First-principles data

Formula & Case & Theory & Remark & Ea,fwd [eV] \\
\hline
V_O near the amorphous-Al2O3/ZnO(11-20) interface & 5.3 Å into the amorphous Al2O3 from interface 1, total charge +1, reaction: H in the O vacancy → the vacancy + H on a nearby anion & HISS & one path at one site in one model; not checked against measurements & 3.12 \\